PBE run on Ga2InSb3 [P3m1, trigonal] (remark: without LO-TO splitting) finished: highest optical phonon frequency at Γ = 201 cm⁻¹
r2SCAN+D4 run on GaAlCu2S4 [I-4, tetragonal] (remark: without LO-TO splitting) finished: highest optical phonon frequency at Γ = 444 cm⁻¹